| crystal | space group | system | method | remark | result |
|---|---|---|---|---|---|
| In3Ga2Te5 | C2/m | - | r²SCAN | - | atomic volume 28 Å³ per atom |
| Ag4 Au1 In1 | #12 | (100) surface plane, 8.7 Å thick layer | r²SCAN | - | average DOS within approximately ±0.2 eV of the Fermi level 0.269 states/eV per atom |
| Cu1 Mg1 Rh1 Zr1 | #216 | neutral missing magnesium atom, 32-atom host supercell, chemical potentials taken from the elemental phases | PBEsol | - | energy of formation 2.5 eV |
| In1 Pd1 | #12 | substitutional mercury impurity at the indium site (next to 5 In and 6 Pd), 1-in-15 replacement | HISS | - | average DOS within approximately ±0.4 eV of the Fermi level 0.295 states/eV per atom |
| Cu2 Ni2 Ru1 | #166 | - | TM | - | average DOS within approximately ±0.2 eV of the Fermi level 0.853 states/eV per atom |
| Cu2 Ge1 Hg1 Se3 Te1 | #8 | substitutional antimony impurity at the germanium site, 1-in-4 replacement | LDA | - | average DOS within approximately ±0.4 eV of the Fermi level 0.201 states/eV per atom |
| Mg5Zn4 | I4/mmm | (100) surface, 4.4 Å film | HSE06 | doubtful: it includes the strain energy of another functional's geometry | surface formation energy 0.8 J m-2 |
| Au1 Li1 S2 | #12 | (100) surface plane, 10.1 Å thick layer | HSE06 | - | average nearest-neighbour interatomic distance 2.389 angstrom; film thickness (nucleus to nucleus) 8.446 angstrom |
| Cs2PdS2 | Immm | - | SevenNet-0 (machine-learned potential) | - | lowest zone-centre optic mode frequency (negative when imaginary) 41.18 cm^-1 |
| Fe3Ge | Pm-3m | Ni substituting for Ge, 1 in 8 | PBEsol | doubtful | M_tot per cell 53.09 μ_B |
| Sc1 Se2 Y1 | #164 | neutral antisite scandium on the yttrium sublattice, 36-atom host supercell, chemical potentials taken from the elemental phases | TM | doubtful: it includes the strain energy of another functional's geometry | energy of formation 0.5 eV |
| B1 Nb1 O4 | #216 | - | SevenNet-l3i5 (machine-learned potential) | - | polycrystalline longitudinal elastic wave velocity vl 8.150 km s⁻¹; shear sound speed (polycrystalline) 3.359 km s⁻¹; elastic Debye temperature θD 425.9 K |
| Al2 Cu8 Ga1 | #2 | (100) surface plane, 7.1 Å thick layer | HSE06 | doubtful: it includes the strain energy of another functional's geometry | surface formation energy 1.5 J m-2 |
| chalcopyrite magnesium silicon diphosphide | - | substitutional hafnium impurity at the magnesium site, 1-in-10 replacement | LDA | doubtful: it includes the strain energy of another functional's geometry | energy of substitution 1.8 eV |
| CuIn2Bi2 | C2/c | neutral In interstitial, 30-atom cell, from the pure elements | HSE06 | doubtful: it includes the strain energy of another functional's geometry | energy of formation 1.1 eV |
| CrNi3 | P63/mmc | neutral Cr vacancy, 24-atom cell | PBEsol | - | average DOS within approximately ±0.4 eV of the Fermi level 1.294 states/eV per atom; spin polarization ratio near the Fermi energy 7.96 %; M_tot per cell 2.353 μ_B; largest atomic spin magnetic moment 1.348 μ_B |
| Cu4 La5 Zn1 | #123 | (110) surface plane, 7.6 Å thick layer | HSEsol | doubtful: it includes the strain energy of another functional's geometry | surface formation energy 0.9 J m-2 |
| Hf4 N5 | #87 | substitutional boron impurity at the nitrogen site (4-fold site), 1-in-20 replacement | r²SCAN | - | energy of substitution 4.3 eV |
| L12 NbRu3 | Pm-3m | Ir substituting for Ru, 1 in 24 | r²SCAN | - | cell parameter a 3.873 angstrom; average of the 12 shortest interatomic distances from the doping site 2.745 angstrom; relative change in mean atomic volume 0.081 % |
| Hf2 Mo3 Nb1 | #166 | neutral antisite niobium on the molybdenum sublattice, 24-atom host supercell, chemical potentials taken from the elemental phases | PBEsol | - | energy of formation 0.3 eV |
| Ag2 Ga1 Ge1 Te4 | #82 | substitutional iron impurity at the gallium site, 1-in-4 replacement | r²SCAN+rVV10 | - | average DOS within approximately ±0.4 eV of the Fermi level 0.277 states/eV per atom; spin polarization ratio near the Fermi energy -9.28 %; M_tot per cell 2.173 μ_B; largest atomic spin magnetic moment 3.198 μ_B |
| HgTeCl | P-1 | sheet, 3 layers | HSE06+D3 | - | calculated minimum vertical band gap 1.621 eV |
| Te2 Y1 | #129 | - | HSE06 | - | average DOS within approximately ±0.2 eV of the Fermi level 0.143 states/eV per atom |
| Al5 Co1 Ir4 | #123 | (110) surface plane, 8.4 Å thick layer | r²SCAN | - | average DOS within approximately ±0.2 eV of the Fermi level 0.395 states/eV per atom; spin polarization ratio near the Fermi energy -12.51 % |